First-principles data

N₃Sc₂Zr (space group I4/mmm)
functional: SevenNet-l3i5 (machine-learned potential)
volume: 11.8 Å³/atom

Cd₂HgS₃SeZn (space group Pmm2)
functional: r2SCAN meta-GGA
formation enthalpy: -0.68 eV atom⁻¹

L11 CuNi (space group R-3m)
functional: optB88-vdW
remark: doubtful
N(E) within ~0.4 eV of E_F: 1.141 states/eV per atom
spin polarisation near the Fermi level: -16.66 %
largest atomic spin magnetic moment: 0.176 Bohr magnetons

Mg3GeO (space group Pm-3m)
functional: DFT (PBEsol)
volume: 14.9 Å³/atom

Ta2AuMg (space group P4/mmm)
functional: DFT (PBEsol)
K_0: 138 GPa

Pb₄S₂SeSn₂Te₃ (space group C2)
functional: HSE06 hybrid DFT
remark: doubtful: the cell and its end members may not have kept one structure
energy of mixing ΔE_mix (reference states: Pb₂SnSSe₂ and Pb₂SnSTe₂, both in space group Imm2): 6.593 meV per atom

BrClH₂K₄O₂ (space group Pm)
functional: SevenNet-l3i5 (machine-learned potential)
formation enthalpy: -1.57 eV atom⁻¹

CaIn₂O₆Ti (space group R3)
functional: rev-vdW-DF2
remark: doubtful
reciprocal of the direction-averaged inverse hole effective mass: 3.832 mₑ